DFT results

Crystal  Space group  System  Method  Remark  Density of states within about 0.4 eV of the Fermi level [states/eV per atom]
Ni2B  I4/mcm  neutral N interstitial, 24-atom cell  PBE  -  0.544
RhPt  R-3m, rhombohedral  neutral point defect V_Rh, 32 atoms per supercell  rSCAN  -  1.490
Mo3CrCN3  P3m1  -  PBEsol  -  0.458
Hf2SSe2Te  P3m1, trigonal  -  optB88-vdW  -  0.389
Ti3Ni3Al2  Pm, monoclinic  -  r2SCAN  -  0.875
NiCu2Al3  P2/m, monoclinic  neutral point defect V_Al (next to 4 Cu and 4 Ni), 24 atoms per supercell  r2SCAN  -  0.251
CrTaSe4  P-6m2, hexagonal  -  rev-vdW-DF2  doubtful  0.480
Ti2SiGe  P-6m2, hexagonal  -  PBEsol  doubtful: the average over energy may be far from the value at the Fermi level itself, and can even change the other way  0.586
Ta2NbWO8  P-1, triclinic  -  PBE  -  0.440
Sn2GePb  P3m1  -  r2SCAN  -  0.152
B2 LiMg  -  -  WC  -  0.419
Nb3Zr2N5  C2/m  -  PBE  -  0.396